Relaxed structures from a DFT study of interstitial F at the threading edge (a-type) dislocation in GaN (P63mc)

They can include metastable forms and reference structures, such as a clean host or a free molecule. Learned potentials proposed many of the starting structures, and made any amorphous part.

The defect in the dipole's cell (FGa340N340, net moment 1 μB), relaxed in r2SCAN:
681
Lattice="27.1075 0 -0.0001 1.6682 27.6389 -0.0003 0 0 10.3674" pbc="T T T"
Ga 22.792 0.164 0
Ga 26.195 0.328 0.005
Ga 2.506 0.529 0.006
Ga 5.906 0.691 0.003
Ga 24.445 2.926 0.001
Ga 0.709 3.074 0.003
Ga 4.13 3.279 0.003
Ga 7.594 3.462 0.001
Ga 22.766 5.616 -0.001
Ga 26.035 5.687 0
Ga 21.162 8.371 0.001
Ga 24.295 8.394 0.006
Ga 27.405 8.509 0.009
Ga 3.33 8.721 0.007
Ga 22.713 11.148 0.009
Ga 19.646 11.184 0
Ga 25.773 11.234 0.015
Ga 1.668 11.448 0.012
Ga 4.614 11.746 0.002
Ga 21.193 13.928 0.004
Ga 24.232 13.95 0.023
Ga 27.215 14.181 0.026
Ga 3.083 14.439 0.015
Ga 6.113 14.609 0.006
Ga 22.733 16.659 0.022
Ga 1.533 17.153 0.028
Ga 4.569 17.33 0.016
Ga 7.649 17.402 0.005
Ga 2.954 20.043 0.027
Ga 6.071 20.144 0.011
Ga 9.21 20.165 0.001
Ga 28.23 22.687 0.032
Ga 4.372 22.833 0.013
Ga 7.615 22.903 0.004
Ga 26.251 25.199 0.017
Ga 2.565 25.432 0.011
Ga 5.927 25.58 0.006
Ga 9.245 25.63 0
Ga 25.653 16.901 0.073
Ga 24.062 19.765 0.059
Ga 27.011 19.865 0.061
Ga 24.956 22.362 0.097
N 21.289 19.443 1.83
N 18.037 8.442 1.946
N 14.949 8.591 1.943
N 3.334 8.746 1.948
N 11.935 8.807 1.934
N 6.162 9.148 1.897
N 9.12 9.193 1.888
N 19.649 11.193 1.94
N 22.711 11.162 1.948
N 16.62 11.345 1.937
N 13.63 11.553 1.935
N 4.589 11.778 1.934
N 10.695 11.829 1.922
N 7.636 11.923 1.923
N 21.19 13.931 1.934
N 18.191 14.09 1.928
N 15.213 14.314 1.932
N 12.234 14.531 1.931
N 6.099 14.626 1.942
N 9.184 14.646 1.935
N 22.704 16.634 1.929
N 19.738 16.8 1.906
N 16.786 17.072 1.923
N 13.787 17.264 1.931
N 7.642 17.411 1.946
N 10.734 17.384 1.939
N 18.429 19.81 1.9
N 15.412 19.992 1.922
N 12.33 20.113 1.938
N 9.204 20.167 1.947
N 20.688 22.371 1.902
N 17.341 22.625 1.928
N 14.082 22.789 1.942
N 15.902 25.383 1.948
N 19.441 0.141 1.96
N 22.789 0.148 1.969
N 16.052 0.298 1.957
N 26.205 0.315 1.968
N 2.506 0.498 1.969
N 12.653 0.503 1.959
N 5.905 0.67 1.972
N 9.265 0.676 1.968
N 17.815 2.917 1.958
N 21.124 2.865 1.96
N 24.444 2.907 1.966
N 0.713 3.052 1.967
N 14.457 3.068 1.959
N 4.13 3.247 1.971
N 11.05 3.274 1.965
N 7.593 3.453 1.982
N 19.517 5.622 1.956
N 22.767 5.609 1.959
N 16.255 5.712 1.956
N 26.04 5.678 1.964
N 2.259 5.836 1.969
N 12.943 5.882 1.96
N 5.675 6.107 1.979
N 9.53 6.16 1.972
N 21.162 8.377 1.951
N 24.296 8.403 1.955
N 27.407 8.525 1.956
N 25.763 11.257 1.955
N 1.652 11.478 1.954
N 24.221 13.976 1.953
N 27.19 14.224 1.966
N 3.059 14.468 1.951
N 25.626 16.973 2
N 1.511 17.184 1.965
N 4.554 17.344 1.955
N 23.947 19.725 1.98
N 26.977 19.89 1.986
N 2.938 20.046 1.968
N 6.063 20.145 1.956
N 25.001 22.508 1.971
N 28.23 22.673 1.981
N 4.37 22.818 1.967
N 7.612 22.891 1.959
N 10.845 22.881 1.951
N 22.775 24.987 1.968
N 19.308 25.159 1.951
N 26.278 25.231 1.974
N 2.57 25.406 1.971
N 12.555 25.55 1.955
N 5.926 25.558 1.967
N 9.243 25.612 1.962
Ga 19.771 18.616 2.542
Ga 18.893 21.606 2.539
Ga 19.46 1.997 2.586
Ga 22.786 2.002 2.591
Ga 16.104 2.14 2.586
Ga 26.162 2.148 2.596
Ga 2.459 2.333 2.6
Ga 12.712 2.343 2.59
Ga 5.891 2.525 2.601
Ga 9.294 2.534 2.597
Ga 21.136 4.709 2.591
Ga 24.416 4.749 2.595
Ga 17.864 4.762 2.588
Ga 0.631 4.884 2.598
Ga 14.557 4.906 2.587
Ga 4.021 5.079 2.603
Ga 11.172 5.112 2.594
Ga 7.582 5.314 2.637
Ga 22.736 7.449 2.597
Ga 19.578 7.463 2.592
Ga 25.892 7.516 2.601
Ga 16.44 7.552 2.59
Ga 1.905 7.658 2.603
Ga 13.348 7.704 2.591
Ga 4.933 7.871 2.602
Ga 10.346 7.914 2.592
Ga 21.171 10.21 2.596
Ga 24.263 10.236 2.603
Ga 18.09 10.279 2.59
Ga 15.056 10.434 2.588
Ga 27.328 10.361 2.605
Ga 3.225 10.585 2.6
Ga 12.065 10.645 2.586
Ga 6.147 10.941 2.595
Ga 9.147 10.977 2.588
Ga 19.649 13.017 2.588
Ga 22.714 12.983 2.601
Ga 25.769 13.083 2.611
Ga 16.637 13.183 2.583
Ga 1.648 13.32 2.606
Ga 13.655 13.397 2.583
Ga 4.62 13.59 2.602
Ga 10.682 13.638 2.589
Ga 7.648 13.72 2.595
Ga 21.177 15.736 2.589
Ga 24.245 15.783 2.621
Ga 18.189 15.919 2.572
Ga 27.193 16.068 2.623
Ga 15.227 16.158 2.577
Ga 3.076 16.293 2.61
Ga 6.115 16.443 2.601
Ga 12.23 16.357 2.586
Ga 9.183 16.463 2.593
Ga 22.723 18.412 2.562
Ga 16.861 18.917 2.565
Ga 25.505 18.854 2.632
Ga 1.445 19.016 2.622
Ga 13.839 19.099 2.578
Ga 4.526 19.172 2.605
Ga 7.64 19.238 2.596
Ga 10.755 19.212 2.588
Ga 22.004 21.057 2.555
Ga 26.611 21.713 2.585
Ga 15.658 21.815 2.565
Ga 2.779 21.876 2.604
Ga 12.438 21.943 2.58
Ga 6.009 21.976 2.597
Ga 9.226 21.999 2.59
Ga 20.983 24.199 2.559
Ga 24.595 24.236 2.563
Ga 17.54 24.446 2.568
Ga 28.022 24.494 2.594
Ga 4.283 24.65 2.597
Ga 14.188 24.621 2.577
Ga 7.596 24.728 2.593
Ga 10.885 24.718 2.586
Ga 22.781 26.869 2.583
Ga 19.379 27.006 2.578
Ga 26.204 27.05 2.592
Ga 2.509 27.236 2.598
Ga 15.975 27.217 2.582
Ga 5.905 27.399 2.596
Ga 12.594 27.393 2.587
Ga 9.254 27.458 2.593
Ga 7.655 8.438 2.72
N 21.994 21.107 4.447
N 16.103 2.17 4.549
N 21.139 4.723 4.55
N 17.868 4.777 4.547
N 14.564 4.926 4.547
N 16.451 7.547 4.535
N 19.582 7.462 4.54
N 22.736 7.45 4.544
N 25.887 7.516 4.546
N 1.89 7.65 4.541
N 13.37 7.691 4.53
N 4.902 7.848 4.53
N 10.385 7.887 4.52
N 7.66 8.146 4.514
N 21.172 10.202 4.538
N 24.268 10.227 4.544
N 18.088 10.267 4.532
N 27.337 10.346 4.545
N 15.051 10.414 4.53
N 3.235 10.567 4.539
N 12.058 10.625 4.525
N 6.164 10.898 4.513
N 9.135 10.937 4.505
N 19.646 13.005 4.526
N 22.722 12.972 4.538
N 25.784 13.066 4.547
N 16.626 13.161 4.524
N 1.662 13.302 4.547
N 13.641 13.373 4.526
N 4.636 13.567 4.535
N 10.668 13.615 4.521
N 7.649 13.699 4.523
N 21.194 15.731 4.519
N 24.261 15.767 4.548
N 18.181 15.894 4.511
N 15.217 16.134 4.521
N 12.219 16.338 4.526
N 6.119 16.429 4.539
N 9.178 16.449 4.531
N 22.77 18.427 4.509
N 19.761 18.58 4.474
N 16.863 18.894 4.51
N 13.836 19.084 4.526
N 7.637 19.232 4.543
N 10.751 19.203 4.535
N 18.891 21.613 4.504
N 15.658 21.816 4.528
N 12.438 21.945 4.538
N 9.223 22.002 4.546
N 20.978 24.24 4.532
N 17.541 24.472 4.535
N 14.187 24.64 4.542
N 10.884 24.733 4.549
N 19.375 27.043 4.545
N 15.972 27.249 4.546
N 19.46 2.022 4.552
N 22.79 2.026 4.557
N 26.163 2.178 4.559
N 2.46 2.367 4.563
N 12.711 2.373 4.554
N 5.893 2.549 4.57
N 9.292 2.556 4.567
N 24.416 4.767 4.553
N 0.627 4.907 4.556
N 4.018 5.108 4.565
N 11.178 5.136 4.558
N 7.589 5.325 4.595
N 27.192 16.057 4.563
N 3.084 16.276 4.551
N 25.489 18.852 4.595
N 1.438 19.003 4.569
N 4.523 19.163 4.552
N 26.62 21.702 4.568
N 2.765 21.878 4.566
N 6.002 21.98 4.555
N 24.575 24.329 4.552
N 28.019 24.521 4.569
N 4.28 24.67 4.561
N 7.595 24.743 4.555
N 22.78 26.898 4.561
N 26.203 27.085 4.563
N 2.51 27.269 4.563
N 5.906 27.425 4.562
N 12.591 27.417 4.553
N 9.253 27.479 4.559
Ga 21.302 19.442 5.112
Ga 18.449 19.8 5.139
Ga 23.897 19.902 5.137
Ga 20.686 22.379 5.108
Ga 19.437 0.168 5.175
Ga 22.789 0.175 5.182
Ga 16.049 0.329 5.174
Ga 26.203 0.345 5.191
Ga 2.507 0.53 5.19
Ga 12.652 0.533 5.178
Ga 5.905 0.691 5.187
Ga 9.266 0.696 5.182
Ga 17.814 2.938 5.177
Ga 21.125 2.882 5.18
Ga 24.445 2.93 5.184
Ga 0.712 3.08 5.188
Ga 14.458 3.095 5.176
Ga 4.131 3.28 5.187
Ga 11.051 3.306 5.179
Ga 7.594 3.462 5.185
Ga 19.518 5.629 5.179
Ga 22.766 5.617 5.183
Ga 16.26 5.721 5.175
Ga 26.036 5.689 5.184
Ga 2.252 5.848 5.181
Ga 12.95 5.891 5.17
Ga 5.677 6.13 5.176
Ga 9.526 6.19 5.169
Ga 18.038 8.434 5.18
Ga 21.162 8.371 5.185
Ga 24.295 8.396 5.189
Ga 27.405 8.512 5.192
Ga 14.955 8.575 5.179
Ga 3.329 8.725 5.19
Ga 11.947 8.784 5.178
Ga 6.199 9.092 5.168
Ga 9.096 9.138 5.16
Ga 22.713 11.149 5.191
Ga 19.645 11.181 5.183
Ga 25.772 11.24 5.197
Ga 16.613 11.326 5.178
Ga 1.664 11.456 5.192
Ga 13.623 11.531 5.176
Ga 4.612 11.749 5.186
Ga 10.68 11.801 5.175
Ga 7.641 11.899 5.179
Ga 21.191 13.923 5.182
Ga 24.23 13.96 5.203
Ga 18.18 14.071 5.175
Ga 27.203 14.202 5.196
Ga 15.201 14.291 5.172
Ga 3.078 14.445 5.198
Ga 12.221 14.509 5.178
Ga 6.111 14.61 5.189
Ga 9.181 14.631 5.182
Ga 22.719 16.667 5.184
Ga 19.735 16.784 5.166
Ga 25.615 16.97 5.196
Ga 16.782 17.051 5.163
Ga 1.518 17.164 5.213
Ga 13.781 17.245 5.174
Ga 4.561 17.332 5.198
Ga 7.645 17.403 5.189
Ga 10.731 17.371 5.182
Ga 26.951 19.88 5.214
Ga 2.933 20.045 5.2
Ga 15.424 19.98 5.167
Ga 6.062 20.144 5.193
Ga 12.334 20.106 5.177
Ga 9.205 20.165 5.185
Ga 17.349 22.633 5.151
Ga 25 22.592 5.186
Ga 28.201 22.692 5.203
Ga 4.359 22.832 5.194
Ga 14.087 22.798 5.169
Ga 7.609 22.902 5.187
Ga 10.847 22.89 5.179
Ga 22.759 25.019 5.18
Ga 19.305 25.193 5.162
Ga 26.271 25.259 5.199
Ga 2.565 25.435 5.194
Ga 15.904 25.409 5.17
Ga 5.926 25.58 5.189
Ga 9.244 25.63 5.184
Ga 12.556 25.569 5.177
N 23.797 21.619 6.41
N 21.438 19.503 7.039
N 19.443 0.135 7.146
N 16.048 0.303 7.139
N 12.651 0.504 7.142
N 17.817 2.915 7.142
N 21.127 2.859 7.144
N 24.442 2.9 7.148
N 14.456 3.07 7.142
N 11.049 3.275 7.149
N 19.517 5.619 7.14
N 22.767 5.605 7.143
N 16.255 5.712 7.14
N 26.039 5.673 7.147
N 12.943 5.883 7.143
N 18.037 8.442 7.13
N 21.162 8.374 7.134
N 24.296 8.397 7.138
N 27.408 8.518 7.139
N 14.95 8.593 7.127
N 3.336 8.739 7.13
N 11.936 8.808 7.117
N 6.163 9.146 7.081
N 9.121 9.194 7.071
N 19.649 11.191 7.124
N 22.712 11.154 7.131
N 25.765 11.244 7.137
N 16.623 11.35 7.122
N 1.659 11.462 7.135
N 13.631 11.555 7.119
N 4.59 11.775 7.118
N 10.697 11.83 7.106
N 7.637 11.923 7.106
N 21.193 13.92 7.114
N 24.224 13.954 7.135
N 18.2 14.103 7.114
N 27.207 14.177 7.138
N 15.217 14.317 7.115
N 3.062 14.462 7.136
N 12.237 14.532 7.115
N 6.102 14.626 7.125
N 9.186 14.647 7.118
N 22.72 16.61 7.107
N 19.77 16.831 7.097
N 25.673 16.859 7.139
N 16.799 17.077 7.105
N 4.558 17.344 7.138
N 13.793 17.264 7.115
N 7.646 17.412 7.129
N 10.738 17.384 7.122
N 18.47 19.821 7.079
N 2.949 20.049 7.142
N 15.43 19.991 7.109
N 6.067 20.145 7.138
N 12.337 20.112 7.122
N 9.207 20.166 7.131
N 20.597 22.415 7.065
N 24.975 22.372 7.142
N 17.326 22.629 7.109
N 4.364 22.816 7.148
N 14.079 22.789 7.125
N 7.61 22.891 7.142
N 10.844 22.881 7.134
N 19.291 25.178 7.13
N 15.896 25.387 7.131
N 9.242 25.611 7.146
N 12.553 25.55 7.139
N 22.788 0.133 7.151
N 26.19 0.288 7.155
N 2.501 0.491 7.153
N 5.903 0.668 7.155
N 9.264 0.676 7.152
N 0.708 3.041 7.152
N 4.128 3.243 7.155
N 7.592 3.452 7.166
N 2.257 5.83 7.152
N 5.675 6.104 7.162
N 9.53 6.16 7.156
N 1.518 17.169 7.154
F 24.169 19.178 7.168
N 26.967 19.832 7.156
N 28.197 22.641 7.155
N 22.766 24.959 7.156
N 26.238 25.156 7.165
N 2.558 25.389 7.154
N 5.923 25.555 7.15
Ga 22.049 21.261 7.633
Ga 19.829 18.666 7.725
Ga 16.89 18.921 7.748
Ga 18.88 21.629 7.734
Ga 20.941 24.218 7.746
Ga 19.463 1.994 7.771
Ga 22.787 1.991 7.775
Ga 16.102 2.143 7.77
Ga 26.155 2.131 7.781
Ga 2.456 2.327 7.784
Ga 12.711 2.344 7.774
Ga 5.89 2.523 7.785
Ga 9.293 2.534 7.78
Ga 21.137 4.705 7.775
Ga 24.415 4.744 7.778
Ga 17.865 4.76 7.772
Ga 0.628 4.876 7.781
Ga 14.557 4.907 7.771
Ga 4.02 5.076 7.787
Ga 11.172 5.113 7.777
Ga 7.58 5.313 7.821
Ga 22.736 7.445 7.78
Ga 19.578 7.461 7.776
Ga 25.892 7.511 7.784
Ga 16.441 7.552 7.774
Ga 1.906 7.652 7.786
Ga 13.349 7.705 7.774
Ga 4.935 7.867 7.785
Ga 10.348 7.915 7.776
Ga 21.17 10.207 7.78
Ga 24.263 10.229 7.787
Ga 18.09 10.279 7.775
Ga 15.058 10.437 7.772
Ga 27.331 10.352 7.789
Ga 3.231 10.576 7.784
Ga 12.066 10.646 7.769
Ga 6.15 10.94 7.779
Ga 9.149 10.977 7.772
Ga 19.648 13.014 7.773
Ga 22.715 12.971 7.786
Ga 25.774 13.063 7.795
Ga 16.644 13.191 7.767
Ga 1.664 13.294 7.79
Ga 13.659 13.399 7.766
Ga 4.626 13.586 7.786
Ga 10.685 13.638 7.773
Ga 7.651 13.72 7.779
Ga 21.18 15.713 7.771
Ga 24.257 15.746 7.808
Ga 18.208 15.939 7.758
Ga 27.239 15.986 7.802
Ga 15.237 16.162 7.76
Ga 3.091 16.285 7.796
Ga 6.121 16.442 7.785
Ga 12.235 16.358 7.769
Ga 9.187 16.464 7.777
Ga 1.498 19.004 7.803
Ga 13.85 19.099 7.762
Ga 4.538 19.171 7.79
Ga 7.644 19.239 7.78
Ga 10.76 19.212 7.771
Ga 26.657 21.62 7.822
Ga 15.653 21.818 7.75
Ga 2.779 21.874 7.79
Ga 12.437 21.943 7.764
Ga 6.008 21.976 7.781
Ga 9.225 21.999 7.773
Ga 24.548 24.186 7.796
Ga 17.531 24.451 7.751
Ga 28.017 24.467 7.788
Ga 4.281 24.647 7.782
Ga 14.185 24.622 7.761
Ga 7.595 24.727 7.777
Ga 10.884 24.718 7.77
Ga 22.782 26.859 7.77
Ga 19.371 27.016 7.763
Ga 26.187 27.008 7.782
Ga 2.503 27.223 7.783
Ga 15.972 27.22 7.766
Ga 5.903 27.396 7.78
Ga 12.593 27.394 7.77
Ga 9.253 27.457 7.776
Ga 7.657 8.437 7.904
Ga 22.612 18.305 7.856
Ga 25.802 18.572 7.917
N 19.818 18.61 9.645
N 22.003 21.199 9.57
N 19.462 2.017 9.736
N 22.792 2.017 9.74
N 16.102 2.171 9.733
N 26.158 2.165 9.742
N 2.459 2.365 9.746
N 12.711 2.374 9.738
N 21.139 4.72 9.733
N 17.869 4.776 9.731
N 24.416 4.763 9.737
N 0.625 4.902 9.74
N 14.564 4.926 9.731
N 4.017 5.106 9.748
N 11.178 5.137 9.741
N 22.736 7.449 9.728
N 16.451 7.547 9.719
N 19.582 7.461 9.724
N 25.886 7.513 9.729
N 1.89 7.647 9.725
N 13.371 7.692 9.713
N 4.903 7.846 9.714
N 10.386 7.887 9.704
N 7.662 8.145 9.698
N 21.171 10.201 9.722
N 24.268 10.225 9.728
N 18.089 10.268 9.716
N 27.338 10.342 9.729
N 15.053 10.415 9.713
N 3.239 10.561 9.724
N 12.06 10.626 9.709
N 6.166 10.896 9.697
N 9.136 10.937 9.689
N 19.65 13.008 9.71
N 22.721 12.969 9.723
N 25.789 13.059 9.733
N 16.631 13.165 9.707
N 1.672 13.288 9.732
N 13.644 13.374 9.709
N 4.641 13.562 9.718
N 10.671 13.615 9.705
N 7.652 13.698 9.707
N 21.206 15.736 9.699
N 24.272 15.756 9.734
N 18.197 15.907 9.694
N 27.221 16.018 9.746
N 15.224 16.136 9.704
N 3.099 16.267 9.734
N 12.223 16.338 9.71
N 6.125 16.427 9.722
N 9.182 16.449 9.715
N 22.813 18.431 9.7
N 16.884 18.895 9.692
N 1.482 18.986 9.744
N 13.845 19.083 9.709
N 4.539 19.16 9.735
N 7.644 19.231 9.726
N 10.757 19.202 9.718
N 18.885 21.619 9.7
N 15.657 21.816 9.713
N 2.792 21.874 9.747
N 12.439 21.945 9.722
N 6.012 21.98 9.737
N 9.227 22.002 9.73
N 20.964 24.253 9.719
N 17.538 24.474 9.719
N 14.187 24.64 9.726
N 4.283 24.67 9.745
N 7.597 24.744 9.739
N 10.884 24.733 9.732
N 22.787 26.883 9.743
N 19.373 27.046 9.731
N 26.192 27.044 9.744
N 2.509 27.265 9.744
N 15.971 27.251 9.73
N 5.907 27.425 9.745
N 12.591 27.418 9.737
N 9.254 27.479 9.742
N 5.892 2.548 9.754
N 9.292 2.556 9.75
N 7.588 5.324 9.779
N 25.619 18.725 9.778
N 26.709 21.665 9.757
N 24.562 24.193 9.753
N 28.025 24.509 9.75
Ga 9.097 9.138 10.344
Ga 19.754 16.808 10.343
Ga 16.789 17.053 10.348
Ga 21.364 19.521 10.284
Ga 18.474 19.796 10.329
Ga 15.435 19.978 10.348
Ga 20.686 22.39 10.294
Ga 17.346 22.635 10.337
Ga 19.441 0.161 10.358
Ga 16.049 0.331 10.359
Ga 12.652 0.533 10.361
Ga 9.267 0.696 10.366
Ga 17.815 2.936 10.36
Ga 21.127 2.878 10.364
Ga 14.458 3.096 10.36
Ga 11.051 3.307 10.362
Ga 19.519 5.627 10.363
Ga 16.26 5.72 10.358
Ga 2.251 5.845 10.365
Ga 12.95 5.892 10.353
Ga 5.677 6.129 10.36
Ga 9.525 6.19 10.352
Ga 18.039 8.434 10.364
Ga 14.956 8.576 10.362
Ga 11.948 8.784 10.361
Ga 6.2 9.09 10.351
Ga 16.615 11.329 10.361
Ga 13.624 11.531 10.36
Ga 10.681 11.801 10.359
Ga 7.642 11.898 10.363
Ga 18.185 14.08 10.356
Ga 15.203 14.292 10.356
Ga 12.223 14.509 10.361
Ga 9.183 14.631 10.366
Ga 13.785 17.245 10.357
Ga 10.734 17.371 10.365
Ga 12.34 20.106 10.36
Ga 14.087 22.797 10.353
Ga 10.849 22.89 10.363
Ga 22.773 24.997 10.362
Ga 19.302 25.197 10.351
Ga 15.903 25.41 10.354
Ga 12.556 25.569 10.361
